DFT results

polar orthorhombic (Pca21) ZrO2 with Sr on 6.25% of the cation sites and compensating vacancies on 3.12% of the O sites, (111) film at -2% biaxial strain, one quasi-random Zr30Sr2O62 cell, single domain, axis 1 the long one and 3 along the polarization as counted from fluorite; PBEsol (remark: not checked against measurements; functionals disagree widely); piezoelectric modulus e33: -1.56 C/m2